Calculated properties

[PBE+D3(BJ)] HfSSe [P-3m1, no. 164], Zr at the Hf position (next to 6 Se), on 1 of 8 sublattice sites: cell length a = 3.660 Å, c lattice constant = 11.84 Å, doped-site bond distance d_avg, averaged over the 6 nearest neighbours = 2.671 Å, change in average atomic volume = 0.110 %
[r²SCAN] titanium digermanide, (001)-cut slab, ~11 Å thick: calculated VBM–CBM gap = 0.0 eV
[SevenNet-l3i5 (machine-learned potential)] TiO2-II [Pbcn], neutral Ti vacancy, 24-atom cell, O-rich: E_form = 5.6 eV
[PBEsol] SrHg, (110) film, about 8 Å thick, with Ba for the outermost Sr: N(E) within ~0.2 eV of E_F = 1.052 states/eV per atom
[PBE] Mg4CdSe5 [R3m, no. 160]: cell length a = 4.269 Å, c lattice constant = 52.22 Å, volumetric mass density = 3.654 g/cm^3, mean nearest-neighbor separation = 2.602 Å, separation of the closest pair of atoms = 2.593 Å
[r²SCAN] Si2CGe(11-20) [R3m, no. 160], film thickness 3.4 Å: electron affinity χ = 4.3 eV
[HSE06] aluminum antimonide(110), film thickness 8.7 Å: ionisation energy = 5.3 eV [experiment: ionisation energy = 5.22 eV (single crystal, (110) face, 2e+17 carriers per cm³, 300 K, p-type, photoemission threshold)]
[PET-MAD-S 1.6 (machine-learned potential)] PdPtGeSi [Pm, no. 6]: E_form = -0.5 eV per atom